Relaxed structures from a DFT study of Ga on As's site near the interface of Al2O3 on cation-terminated In0.5Ga0.5As(001)

They can include metastable forms and reference structures, such as a clean host or a free molecule. Learned potentials proposed many of the starting structures, and made any amorphous part.

A periodic cell (Al58As47Ga29H2In28O98, charge +2), relaxed in r2SCAN:
262
Lattice="11.849 0 0 0 11.7451 0 0.4268 0.5867 31.418" pbc="T T T"
In 0.59 0.165 0.036
Ga 2.736 3.311 0.213
O 7.816 10.706 0.214
In 11.394 6.651 0.258
In 5.83 11.633 0.425
Ga 2.9 9.108 0.857
Ga 8.914 9.309 0.854
Ga 7.481 1.925 1.181
As 4.431 4.756 1.492
As 10.278 4.705 1.607
As 7.556 7.452 1.749
As 1.748 1.668 1.84
As 1.559 7.394 1.809
As 10.565 10.763 1.865
As 4.352 10.494 2.154
In 0.066 3.218 3.055
In 5.797 3.156 3.093
Ga 3.101 6.028 3.233
Ga 8.918 6.021 3.217
In 6.023 8.849 3.321
In 0.089 9.024 3.314
Ga 2.948 0.298 3.459
Ga 9.344 11.706 3.665
As 7.538 4.512 4.621
As 10.355 1.845 4.742
As 1.679 4.582 4.652
As 10.294 7.514 4.689
As 4.421 1.73 4.779
As 4.33 7.527 4.77
As 7.601 10.423 4.751
As 1.647 10.474 4.825
In 0.098 6.082 6.147
In 6.026 0.223 6.215
In 11.907 0.257 6.238
Ga 3.012 3.184 6.21
Ga 8.905 3.174 6.224
In 5.975 6.026 6.16
Ga 8.975 8.959 6.226
Ga 3.019 9.032 6.267
As 10.323 4.635 7.627
As 7.572 7.514 7.638
As 10.307 10.488 7.648
As 1.674 1.715 7.678
As 7.602 1.686 7.686
As 4.388 4.614 7.666
As 1.654 7.549 7.668
As 4.416 10.5 7.667
Ga 3.043 0.228 9.131
Ga 8.969 0.209 9.143
In 11.898 3.17 9.144
Ga 3.034 6.1 9.124
Ga 8.972 6.093 9.111
In 5.988 9.013 9.141
In 11.902 9.033 9.136
In 5.998 3.166 9.153
As 4.396 1.699 10.59
As 10.333 1.672 10.602
As 1.651 4.668 10.573
As 7.613 4.656 10.578
As 4.408 7.525 10.594
As 10.328 7.539 10.59
As 1.652 10.517 10.566
As 7.606 10.483 10.582
Ga 3.021 3.204 12.014
Ga 8.986 3.199 12.035
Ga 2.998 9.011 11.99
In 6.045 0.264 12.051
In 6.045 6.112 12.109
In 11.934 6.113 12.116
Ga 8.956 9.002 12.05
In 11.934 11.968 12.107
As 4.39 10.474 13.365
As 1.651 1.803 13.491
As 7.625 1.788 13.496
As 4.406 4.625 13.496
As 10.309 10.45 13.504
As 10.354 4.609 13.56
As 1.661 7.626 13.559
As 7.649 7.564 13.59
Ga 3.078 12.008 14.749
Ga 3.055 6.108 14.942
In 5.989 9.126 14.915
Ga 8.994 12.019 14.893
In 5.966 3.174 15.027
In 11.933 3.201 15.131
Ga 9.022 6.051 15.079
In 11.806 8.976 15.091
As 1.613 10.698 16.195
As 4.495 1.454 16.337
As 7.458 10.768 16.3
As 4.5 7.548 16.382
As 10.373 1.557 16.494
As 7.647 4.535 16.526
As 1.77 4.709 16.489
As 10.378 7.425 16.692
Ga 2.915 9.061 17.403
Ga 8.766 9.123 17.493
Ga 3.081 2.915 17.628
In 6.436 6.45 17.794
In 0.454 0.484 18.018
Ga 8.893 2.815 17.996
O 1.529 8.023 18.133
In 6.095 0.405 18.296
In 0.517 6.203 18.314
O 7.38 8.182 18.378
O 1.628 2.137 18.577
O 7.864 1.505 18.916
O 4.354 3.356 18.925
H 9.676 3.709 18.992
O 2.828 10.046 19.067
O 8.761 10.188 19.102
O 3.382 6.049 19.491
O 4.344 0.73 19.588
Al 1.365 9.009 19.572
Al 7.237 9.323 19.747
O 5.746 10.284 19.654
O 0.752 4.643 19.758
Al 4.592 4.864 19.771
O 6.086 5.853 19.78
O 11.513 9.359 19.808
O 11.688 11.782 19.942
Al 1.176 2.974 20.066
Al 10.209 10.668 20.109
Al 4.053 10.815 20.131
O 11.826 6.987 20.455
Al 4.402 2.274 20.568
Al 8.043 1.504 20.739
O 11.492 2.525 20.815
O 6.304 2.234 20.882
O 2.292 8.351 20.929
Al 3.128 6.846 20.977
O 9.605 0.519 21.095
O 2.63 2.959 21.076
Al 0.498 5.542 21.24
O 7.223 8.242 21.183
Al 6.229 6.745 21.345
Al 11.033 8.37 21.319
O 4.782 4.055 21.359
O 9.619 9.571 21.395
O 8.6 3.128 21.483
Al 11.459 0.865 21.608
O 3.216 10.652 21.78
Al 10.327 3.317 21.934
Al 6.743 3.726 21.886
O 7.38 11.964 21.92
O 2.161 5.695 21.981
O 4.581 6.963 21.967
O 4.338 1.229 22.163
O 10.997 4.94 22.219
O 6.965 5.474 22.342
O 1.279 0.959 22.373
Al 3.107 4.11 22.422
Al 2.185 9.28 22.449
O 9.927 7.423 22.456
Al 8.526 8.588 22.482
O 0.367 9.084 22.505
Al 6.018 1.128 22.6
Al 9.016 11.529 22.796
Al 2.903 12.136 22.806
O 10.898 11.479 23.008
O 11.037 2.374 23.26
O 6.558 2.739 23.341
Al 10.318 6.059 23.468
O 1.641 3.782 23.595
O 2.912 8.135 23.618
O 4.191 4.786 23.683
O 8.591 10.001 23.656
Al 1.064 2.1 23.768
Al 3.837 6.594 23.779
O 7.635 7.726 23.823
Al 11.84 10.261 23.795
O 8.878 1.189 23.96
Al 7.313 6.024 24.025
O 1.823 10.368 24.051
O 8.99 5.215 24.23
O 2.835 1.314 24.347
O 6.204 0.513 24.376
O 11.782 6.397 24.434
Al 7.373 1.827 24.583
Al 1.218 5.144 24.71
O 5.308 6.844 24.717
Al 10.344 1.728 24.905
Al 2.433 9.016 25.079
Al 8.209 8.983 25.082
O 12.125 1.488 25.22
Al 5.072 4.697 25.225
O 6.831 4.832 25.24
O 2.66 5.982 25.239
O 11.057 9.606 25.228
O 6.394 9.589 25.379
O 9.498 7.627 25.548
Al 8.568 4.195 25.705
Al 11.43 7.81 25.685
O 10.268 3.402 25.808
Al 6.141 11.271 25.843
Al 3.752 1.495 25.851
Al 5.43 8.201 25.858
O 7.865 2.569 26.049
O 4.663 3.069 25.957
O 1.274 8.357 26.208
O 3.761 8.788 26.204
O 9.793 0.561 26.314
O 1.074 4.34 26.299
O 4.632 11.841 26.54
O 8.618 9.763 26.685
Al 10.318 10.556 26.675
Al 0.806 1.079 26.805
O 4.551 5.399 26.893
Al 2.649 5.141 27.002
O 2.457 1.51 27.104
Al 11.469 3.703 27.086
O 11.152 6.628 27.053
Al 9.387 6.73 27.054
O 6.578 7.539 27.085
O 12.147 11.214 27.055
O 8.723 5.127 27.235
O 7.006 12.088 27.219
Al 8.491 1.363 27.383
Al 2.635 8.122 27.573
Al 4.884 3.701 27.724
O 11.639 2.103 27.87
O 1.946 6.487 27.973
Al 7.641 8.933 28.025
Al 5.601 6.386 28.109
O 3.129 3.84 28.213
O 10.837 9.519 28.211
Al 5.446 12.118 28.313
Al 12.132 6.266 28.434
O 4.18 7.598 28.42
O 6.05 9.781 28.433
O 4.959 2.12 28.454
O 8.722 2.756 28.534
O 6.255 4.683 28.495
O 8.866 7.557 28.466
Al 0.424 10.42 28.586
Al 3.143 1.968 28.725
Al 8 4.315 28.682
O 11.798 4.547 28.683
O 2.007 9.542 28.689
O 9.296 12.164 28.897
Al 10.728 1.375 29.23
O 3.752 11.924 29.159
Al 5.214 8.61 29.417
Al 9.995 8.553 29.451
O 8.445 9.61 29.539
O 6.21 7.174 29.741
O 11.453 7.255 29.668
O 11.856 11.758 29.739
Al 3.061 10.492 29.766
Al 8.12 11.275 29.832
O 6.515 12.045 29.826
O 1.81 2.147 29.914
Al 0.743 3.571 29.963
O 8.387 4.881 30.374
O 11.022 2.688 30.512
O 4.227 9.416 30.608
H 4.238 3.2 30.735
O 1.571 4.644 31.07
O 10.423 8.857 31.193
Ga 9.612 3.733 31.347
O 2.172 10.77 31.267
In 7.015 6.269 31.379

A periodic cell (Al58As47Ga29H2In28O98, charge +2), relaxed in r2SCAN:
262
Lattice="11.849 0 0 0 11.7451 0 0.4268 0.5867 31.418" pbc="T T T"
In 6.551 5.829 0.06
In 0.561 0.105 0.187
O 7.953 10.796 0.235
Ga 2.759 3.284 0.327
In 11.519 6.819 0.27
Ga 3.169 9.358 0.937
Ga 9.04 9.368 0.921
Ga 7.079 0.433 1.263
As 4.432 4.802 1.508
As 10.399 4.8 1.644
As 1.691 7.613 1.816
As 7.551 7.591 1.796
As 1.769 1.676 1.904
As 4.765 10.896 1.911
As 10.596 10.838 1.981
Ga 8.829 0.288 3.24
In 0.066 3.162 3.176
Ga 3.072 6.111 3.231
Ga 8.908 6.138 3.218
In 5.711 3.431 3.317
In 5.939 9.062 3.343
Ga 3.162 0.286 3.381
In 0.15 9.13 3.372
As 10.225 1.788 4.651
As 1.698 4.619 4.651
As 7.604 4.618 4.654
As 4.349 7.583 4.745
As 10.357 7.553 4.679
As 7.668 10.444 4.749
As 4.467 1.752 4.83
As 1.77 10.565 4.8
In 11.889 0.301 6.123
In 6.101 0.209 6.223
Ga 3.032 3.215 6.229
Ga 8.968 3.197 6.21
In 0.129 6.111 6.161
In 6.007 6.121 6.173
Ga 9.015 9.007 6.208
Ga 3.051 9.068 6.266
As 1.654 1.729 7.634
As 10.351 4.662 7.629
As 7.615 7.575 7.646
As 10.356 10.53 7.62
As 7.634 1.732 7.682
As 4.416 4.668 7.654
As 1.677 7.591 7.669
As 4.443 10.533 7.672
Ga 9.005 0.241 9.122
Ga 3.044 0.259 9.104
In 6.012 3.198 9.14
In 11.927 3.19 9.14
Ga 3.058 6.131 9.119
Ga 8.99 6.119 9.108
In 6.02 9.05 9.147
In 11.923 9.069 9.13
As 4.404 1.724 10.57
As 10.356 1.697 10.601
As 1.675 4.693 10.569
As 7.629 4.679 10.576
As 4.43 7.555 10.592
As 10.345 7.569 10.583
As 1.672 10.546 10.564
As 7.636 10.521 10.577
In 6.058 0.287 12.03
Ga 3.037 3.22 12.006
Ga 8.995 3.211 12.031
Ga 3.016 9.032 11.984
Ga 8.972 9.023 12.042
In 11.949 0.239 12.103
In 6.057 6.13 12.104
In 11.949 6.133 12.101
As 4.41 10.494 13.358
As 1.668 1.815 13.491
As 7.63 1.799 13.495
As 4.419 4.639 13.496
As 10.322 10.465 13.505
As 10.367 4.629 13.55
As 1.675 7.639 13.556
As 7.663 7.58 13.589
Ga 3.09 12.01 14.743
Ga 8.996 0.278 14.886
Ga 3.062 6.115 14.936
In 5.992 9.128 14.907
In 5.974 3.181 15.021
In 11.939 3.21 15.112
Ga 9.03 6.055 15.07
In 11.813 8.978 15.079
As 1.629 10.688 16.192
As 4.5 1.461 16.338
As 7.468 10.759 16.303
As 4.504 7.55 16.385
As 10.376 1.568 16.484
As 7.658 4.531 16.526
As 1.776 4.708 16.487
As 10.388 7.423 16.69
Ga 2.913 9.05 17.411
Ga 8.762 9.101 17.487
Ga 3.074 2.91 17.622
In 6.431 6.432 17.787
In 0.452 0.481 17.981
Ga 8.897 2.815 17.99
O 1.538 8.004 18.156
In 6.098 0.39 18.273
In 0.513 6.186 18.306
O 7.38 8.158 18.382
O 1.627 2.123 18.584
O 7.868 1.494 18.914
O 4.344 3.343 18.936
H 9.675 3.685 19.014
O 2.826 10.03 19.087
O 8.759 10.155 19.113
O 3.372 6.031 19.516
O 4.355 0.71 19.599
Al 1.374 8.989 19.59
Al 7.229 9.296 19.745
O 5.74 10.254 19.673
O 0.74 4.619 19.77
Al 4.588 4.852 19.778
O 6.083 5.836 19.789
O 11.52 9.331 19.836
O 11.69 11.751 19.912
Al 1.17 2.953 20.07
Al 10.21 10.628 20.097
Al 4.056 10.796 20.138
O 11.836 6.967 20.482
Al 4.397 2.265 20.551
Al 8.062 1.482 20.725
O 6.311 2.218 20.889
O 11.504 2.49 20.865
Al 3.124 6.828 20.999
O 2.302 8.341 20.959
O 9.621 0.488 21.092
O 2.623 2.935 21.083
Al 0.5 5.516 21.25
O 7.222 8.216 21.191
Al 11.039 8.344 21.337
O 4.78 4.039 21.369
Al 6.227 6.719 21.352
O 9.623 9.554 21.415
O 8.61 3.1 21.497
Al 11.472 0.799 21.565
O 3.212 10.649 21.806
Al 6.756 3.706 21.884
O 7.396 11.949 21.91
Al 10.331 3.284 21.968
O 2.163 5.672 22.013
O 4.581 6.926 21.994
O 4.336 1.245 22.159
O 10.998 4.916 22.233
O 1.261 0.939 22.388
Al 3.11 4.072 22.429
O 6.969 5.448 22.355
O 9.923 7.396 22.474
Al 8.521 8.555 22.48
O 0.367 9.049 22.53
Al 2.189 9.267 22.479
Al 6.026 1.133 22.552
Al 9.028 11.484 22.781
Al 2.906 12.158 22.787
O 10.909 11.453 23.008
O 11.009 2.404 23.348
O 6.58 2.728 23.346
Al 10.311 6.024 23.476
O 1.632 3.749 23.602
O 2.919 8.107 23.643
O 4.183 4.731 23.717
O 8.579 9.964 23.661
Al 1.015 2.081 23.777
Al 3.829 6.551 23.779
O 7.634 7.679 23.829
Al 11.83 10.226 23.812
O 8.886 1.114 23.987
Al 7.31 5.98 24.038
O 1.798 10.318 24.1
O 6.176 0.497 24.314
O 2.826 1.296 24.347
O 8.99 5.17 24.259
O 11.763 6.363 24.463
Al 7.379 1.778 24.566
Al 1.213 5.116 24.701
O 5.296 6.784 24.739
Al 10.32 1.694 24.957
Al 8.197 8.936 25.075
Al 2.407 8.962 25.107
O 2.644 5.959 25.249
O 11.028 9.567 25.243
O 12.11 1.453 25.252
Al 5.066 4.669 25.257
O 6.83 4.808 25.286
O 6.364 9.529 25.335
O 9.473 7.575 25.584
Al 8.556 4.157 25.728
Al 11.403 7.767 25.711
Al 6.111 11.219 25.727
Al 3.752 1.449 25.837
O 10.249 3.366 25.906
Al 5.4 8.16 25.852
O 7.884 2.519 26.036
O 4.671 3.024 26.029
O 1.243 8.321 26.249
O 3.734 8.727 26.24
O 1.081 4.301 26.293
O 9.764 0.533 26.383
O 4.612 11.763 26.484
O 8.588 9.72 26.677
Al 10.289 10.519 26.677
Al 0.821 1.026 26.817
O 4.514 5.371 26.923
Al 2.621 5.112 27.005
O 2.475 1.46 27.107
Al 11.511 3.66 27.102
O 11.126 6.579 27.088
Al 9.364 6.688 27.095
O 6.521 7.531 27.12
O 12.14 11.173 27.082
O 6.979 11.977 27.105
O 8.695 5.065 27.3
Al 8.368 1.309 27.405
Al 2.602 8.09 27.612
Al 4.821 3.691 27.775
O 11.665 2.063 27.908
O 1.924 6.447 27.994
Al 7.602 8.93 28.017
O 3.074 3.778 28.232
Al 5.521 6.416 28.164
O 10.794 9.495 28.218
Al 5.462 11.724 28.248
O 5.937 9.801 28.347
Al 12.113 6.24 28.472
O 8.824 7.544 28.484
O 4.132 7.584 28.494
O 4.998 2.121 28.617
O 6.121 4.746 28.634
Al 0.401 10.36 28.604
Al 3.149 1.842 28.747
O 7.937 2.66 28.65
Al 7.858 4.38 28.714
O 11.811 4.508 28.703
O 1.966 9.482 28.757
O 9.267 0.566 28.972
O 3.754 11.812 29.057
Al 10.836 1.276 29.289
Al 5.185 8.637 29.435
Al 9.948 8.547 29.47
O 8.399 9.639 29.514
O 11.402 7.207 29.707
O 6.516 11.929 29.709
O 6.234 7.252 29.755
Al 3.024 10.464 29.816
O 11.882 11.67 29.791
O 1.823 2.029 29.932
Al 0.866 3.515 29.92
Al 8.121 11.296 29.905
In 6.425 2.174 30.325
O 8.441 4.887 30.361
O 10.999 2.725 30.475
O 4.233 9.431 30.623
H 4.311 3.155 30.857
O 1.65 4.601 31.023
Ga 9.951 4.171 31.144
O 10.449 8.915 31.168
O 2.266 10.839 31.346

A periodic cell (Al58As47Ga29H2In28O98, charge +2), relaxed in r2SCAN:
262
Lattice="11.849 0 0 0 11.7451 0 0.4268 0.5867 31.418" pbc="T T T"
In 6.656 5.817 0.033
In 0.581 0.221 0.125
O 8.01 10.811 0.208
In 11.523 6.83 0.28
Ga 3.026 3.309 0.488
Ga 9.104 9.405 0.921
Ga 3.165 9.392 0.992
Ga 7.22 0.524 1.195
As 10.393 4.783 1.583
As 4.583 4.872 1.595
As 1.697 7.626 1.834
As 7.602 7.617 1.772
As 1.808 1.714 1.895
As 4.791 10.934 1.87
As 10.664 10.881 1.967
In 0.086 3.202 3.148
Ga 8.883 0.314 3.22
Ga 8.956 6.155 3.197
Ga 3.106 6.149 3.252
In 5.971 9.101 3.304
Ga 3.187 0.289 3.363
In 5.798 3.444 3.386
In 0.169 9.159 3.38
As 10.271 1.813 4.644
As 1.728 4.637 4.643
As 7.679 4.654 4.684
As 4.397 7.625 4.742
As 10.384 7.572 4.677
As 7.703 10.47 4.724
As 4.489 1.756 4.825
As 1.801 10.585 4.804
In 11.921 0.325 6.119
In 6.134 0.221 6.212
Ga 3.06 3.23 6.222
Ga 9.024 3.215 6.22
In 0.161 6.132 6.155
In 6.043 6.15 6.172
Ga 9.034 9.029 6.195
Ga 3.088 9.093 6.266
As 1.684 1.748 7.635
As 4.445 4.688 7.643
As 10.395 4.685 7.639
As 7.645 7.6 7.649
As 10.381 10.549 7.609
As 7.665 1.749 7.671
As 1.709 7.612 7.663
As 4.477 10.555 7.674
Ga 3.073 0.278 9.101
Ga 9.029 0.257 9.114
In 6.038 3.214 9.127
In 11.96 3.206 9.145
Ga 3.084 6.147 9.111
Ga 9.018 6.137 9.106
In 6.045 9.067 9.149
In 11.946 9.088 9.119
As 4.43 1.745 10.567
As 10.378 1.713 10.597
As 1.704 4.712 10.569
As 7.651 4.694 10.57
As 4.452 7.57 10.59
As 10.371 7.589 10.581
As 7.661 10.54 10.575
As 1.694 10.562 10.558
In 6.078 0.303 12.025
Ga 3.061 3.236 12.004
Ga 9.014 3.224 12.024
Ga 3.033 9.045 11.978
Ga 8.992 9.039 12.038
In 11.968 0.251 12.097
In 6.076 6.141 12.097
In 11.969 6.147 12.096
As 4.427 10.508 13.352
As 1.685 1.829 13.486
As 7.647 1.813 13.493
As 10.383 4.643 13.544
As 4.438 4.654 13.497
As 10.339 10.48 13.503
As 7.679 7.594 13.584
As 1.692 7.653 13.553
Ga 3.104 0.277 14.735
Ga 9.008 0.289 14.882
Ga 3.075 6.127 14.932
In 6.002 9.137 14.901
In 5.988 3.191 15.018
In 11.95 3.22 15.105
Ga 9.043 6.067 15.063
In 11.824 8.987 15.073
As 1.64 10.699 16.182
As 4.508 1.474 16.334
As 7.477 10.768 16.299
As 4.513 7.563 16.384
As 10.383 1.581 16.481
As 7.673 4.541 16.522
As 1.784 4.72 16.482
As 10.395 7.435 16.686
Ga 2.916 9.059 17.406
Ga 8.764 9.107 17.485
Ga 3.075 2.921 17.616
In 6.437 6.436 17.78
In 0.458 0.486 17.968
Ga 8.903 2.825 17.988
O 1.537 8.015 18.149
In 6.101 0.399 18.263
In 0.514 6.193 18.299
O 7.385 8.161 18.383
O 1.625 2.132 18.576
O 7.867 1.507 18.913
O 4.346 3.351 18.933
H 9.677 3.687 19.021
O 2.819 10.044 19.081
O 8.755 10.162 19.113
O 3.357 6.031 19.51
O 4.359 0.717 19.597
Al 1.368 9.001 19.58
Al 7.225 9.301 19.742
O 5.736 10.257 19.667
O 0.72 4.622 19.766
Al 4.582 4.861 19.774
O 6.079 5.84 19.784
O 11.511 9.336 19.831
O 11.696 11.754 19.905
Al 1.161 2.959 20.063
Al 10.207 10.635 20.092
Al 4.054 10.804 20.13
Al 4.388 2.275 20.542
O 11.829 6.973 20.477
Al 8.064 1.492 20.721
O 6.307 2.232 20.89
O 11.504 2.492 20.878
O 2.296 8.35 20.946
Al 3.105 6.83 20.991
O 9.624 0.496 21.084
O 2.618 2.941 21.067
Al 0.48 5.519 21.245
O 7.212 8.224 21.193
Al 6.223 6.723 21.345
Al 11.033 8.349 21.333
O 4.767 4.049 21.369
O 9.618 9.571 21.42
O 8.606 3.106 21.504
Al 11.481 0.794 21.555
O 3.21 10.66 21.799
Al 6.758 3.72 21.886
O 7.394 11.962 21.903
Al 10.328 3.284 21.98
O 2.147 5.674 22.01
O 4.57 6.912 21.977
O 4.325 1.264 22.158
O 10.981 4.922 22.238
O 1.261 0.948 22.393
Al 3.106 4.073 22.416
O 6.954 5.459 22.364
Al 6.019 1.148 22.531
O 9.91 7.401 22.458
Al 8.514 8.564 22.48
O 0.364 9.048 22.524
Al 2.187 9.276 22.466
Al 9.035 11.484 22.77
Al 2.903 12.161 22.788
O 10.917 11.457 23
O 6.565 2.742 23.347
O 11.01 2.427 23.373
Al 10.268 6.031 23.473
O 1.633 3.743 23.579
O 2.944 8.125 23.616
O 4.172 4.716 23.733
O 8.575 9.974 23.666
Al 1.003 2.084 23.782
Al 3.848 6.556 23.759
O 7.656 7.682 23.837
Al 11.822 10.22 23.811
O 8.897 1.127 23.962
Al 7.245 5.999 24.064
O 1.791 10.317 24.091
O 6.17 0.509 24.292
O 8.956 5.178 24.276
O 2.827 1.275 24.364
O 11.732 6.375 24.444
Al 7.393 1.778 24.536
Al 1.18 5.129 24.635
O 5.334 6.811 24.683
Al 10.32 1.707 24.972
Al 8.212 8.931 25.08
Al 2.403 8.95 25.083
O 2.6 6.019 25.171
O 11.008 9.559 25.235
O 12.119 1.47 25.27
Al 5.062 4.561 25.254
O 6.804 4.776 25.291
O 6.368 9.523 25.326
O 9.475 7.561 25.608
Al 8.549 4.146 25.737
Al 11.387 7.754 25.714
Al 6.11 11.212 25.675
Al 5.406 8.154 25.834
Al 3.735 1.395 25.858
O 10.253 3.383 25.943
O 7.887 2.494 26.022
O 4.608 2.984 26.086
O 1.079 4.335 26.24
O 1.229 8.334 26.227
O 3.731 8.717 26.225
O 9.757 0.516 26.345
O 4.614 11.709 26.481
O 8.587 9.696 26.691
Al 10.282 10.513 26.677
Al 0.785 1.026 26.846
Al 2.589 5.252 26.879
O 4.478 5.37 26.853
Al 11.552 3.673 27.13
O 11.115 6.511 27.089
Al 9.353 6.648 27.103
O 6.526 7.496 27.093
O 12.136 11.158 27.077
O 6.976 11.917 27.077
O 2.474 1.401 27.158
O 8.646 5.041 27.32
Al 8.351 1.272 27.39
Al 2.59 8.129 27.602
Al 4.694 3.698 27.812
O 11.633 2.063 27.91
O 1.896 6.512 27.952
Al 7.622 8.874 28.027
Al 5.505 6.397 28.129
O 2.945 4.006 28.222
O 10.79 9.489 28.223
Al 5.537 11.51 28.222
O 5.957 9.706 28.374
Al 12.109 6.236 28.482
O 8.837 7.516 28.494
O 4.125 7.576 28.478
O 7.838 2.614 28.633
O 6.041 4.717 28.609
Al 12.226 10.38 28.619
O 4.844 2.163 28.699
Al 7.783 4.337 28.715
O 12.04 4.478 28.746
Al 3.212 1.462 28.786
O 1.922 9.454 28.776
O 9.254 12.255 28.892
O 3.839 11.572 29.035
Al 10.775 1.312 29.307
Al 1.729 3.808 29.524
Al 9.959 8.533 29.478
Al 5.183 8.563 29.483
O 8.398 9.605 29.528
O 6.239 7.189 29.739
O 11.383 7.186 29.714
O 6.52 11.89 29.677
O 11.905 11.728 29.768
O 1.991 2.07 29.886
Al 3.006 10.324 29.875
Al 8.141 11.275 29.891
In 6.392 2.125 30.337
O 8.376 4.857 30.358
O 10.598 2.517 30.588
O 4.21 9.317 30.686
O 2.136 4.709 30.936
H 4.621 3.067 31.096
Ga 9.899 4.07 31.137
O 10.5 8.951 31.153
O 2.285 10.889 31.349
